Simulation summary

Task: estimate the GGA-PBEsol result for a lone Co adatom on two epitaxial Ni monolayers strained to the in-plane lattice of the underlying Ru(0001) (remark: it's partly embedded in the top layer; the added element's arrangement is assumed).
Answer: shortest distance to an Ni atom at the most stable adsorption site 2.19 angstrom, h$_{ad}$ at the global-minimum site (zero at the clean surface's outermost atom) 0.63 angstrom, Bader charge at the most stable site 0.11 e and adatom local spin magnetic moment, magnitude, by Hirshfeld analysis at the energetically most favourable site 1.94 Bohr magnetons

Task: estimate the RPBE result for a single adsorbed platinum atom on (111)-oriented nickel strained 1.5% in biaxial tension (remark: the adatom is metastable, as it's lower once it enters or rearranges the surface).
Answer: shortest distance to an Ni atom at the most stable adsorption site 2.43 angstrom, h$_{ad}$ at the global-minimum site (zero at the clean surface's outermost atom) 1.92 angstrom, Bader charge at the most stable site -0.41 e and adatom local spin magnetic moment, magnitude, by Hirshfeld analysis at the energetically most favourable site 0.40 Bohr magnetons